Computed values

r²SCAN+rVV10 predicts that one Xe atom in glassy TiSi2O6 (at one cell's bottleneck, in a ring of 2 Ti, 4 Si and 6 O atoms, centred 1.86 Å from the nearest atom of the undisturbed glass, closest contact Xe to O 2.79 Å) (remark: a learned potential made the glass) has a distance covered in the barrier-crossing hop of 6.4 Å, a maximum displacement of any glass atom between the initial and final states of the hop of 0.8 Å, a barrier height of that single hop above the higher of its two minima, at coarser numerical settings of 1.51 eV and an energy barrier for that single jump from its lower-energy side at coarser settings of 3.41 eV.
r²SCAN+rVV10 gives one Ar atom in amorphous ZrSiO4 (at one cell's bottleneck, in a ring of 3 Zr, 4 Si and 7 O atoms, centred 1.46 Å from the nearest atom of the undisturbed glass, closest contact Ar to O 2.47 Å) (remark: a learned potential made the glass; bonds of the glass change) a distance covered in the barrier-crossing hop of 4.6 Å, a maximum displacement of any glass atom between the initial and final states of the hop of 1.0 Å, a barrier height of that single hop above the higher of its two minima, at coarser numerical settings of 1.21 eV and an energy barrier for that single jump from its lower-energy side at coarser settings of 3.11 eV.